Computed values

[DFT-PBEsol] Al3TiN4 (Pm-3m, cubic): bulk modulus = 266 GPa
[DFT-PBEsol] CsCO3 (R-3c, rhombohedral): volume = 23.2 Å³/atom
[GAM] Ta2GaC MAX phase (P63/mmc): density of states within about 0.2 eV of the Fermi level = 0.352 states/eV per atom, energy relative to the R3m structure = 4.82 meV/atom
[hybrid DFT (HSE06)] Ta3Mo5 (Fmmm): lowest optical phonon at the zone centre (negative if imaginary) = 135.0 cm⁻¹
[SevenNet-0+D3(BJ) (machine-learned potential)] CdAsO2Cl (P2_1/m, monoclinic) (remark: without LO-TO splitting): highest zone-center phonon = 637 cm-1
[DFT (r2SCAN)] Ga4InP4Sb (R3m, rhombohedral): volume = 22.9 Å³/atom
[DFT-PBEsol] InCa2NaCl6 (R3, rhombohedral): formation energy = -2.00 eV/atom
[vdW-DF-C09] tetradymite (Bi2Te2S) (R-3m) (remark: without LO-TO splitting): highest zone-center phonon = 198 cm-1
[MACE-MPA-0 (machine-learned potential)] SnInY6C2 (Fm-3m, cubic): volume = 23.5 Å³/atom
[RPA@r2SCAN] Ga3AlN3P (P3m1): formation energy = -0.51 eV/atom
[hybrid DFT (HSE06)] Cd3MgSeTe3 (R3m, rhombohedral), +2.4% shear strain between [11-20] and [0001] (remark: without LO-TO splitting): highest zone-center phonon = 257 cm-1
[DFT (r2SCAN)] WSnCu6Se7S (R3m, rhombohedral): density = 5.991 g/cm³, mean distance to the nearest neighbour = 2.382 Å, lattice constant a = 7.930 Å, lattice constant c = 19.37 Å, mean distance from Se to its 4 nearest neighbours = 2.430 Å, mean distance from S to its 4 nearest neighbours = 2.352 Å